Calculated properties

Compound	Case	Theory	Remark	Relaxation volume (charge +3, Fermi level at the valence band top) [Å³]	Relaxation volume (charge +3, Fermi level at the conduction band bottom) [Å³]
monoclinic hafnium(IV) oxide	Hf interstitial, minimum-energy configuration at every charge state	r2SCAN	not checked against measurements	18.1	20.7